potassium copper oxide (KCuO) (I4/mmm) was studied in r²SCAN, where its potassium 3p occupation number per atom equals 6.0, its VBM-referenced center of mass of the occupied K 3p partial DOS equals -13.71 eV, its copper 3d occupation number per atom equals 9.6, its VBM-referenced center of mass of the occupied Cu 3d partial DOS equals -1.80 eV, its oxygen 2p occupation number per atom equals 5.2 and its VBM-referenced center of mass of the occupied O 2p partial DOS equals -3.42 eV.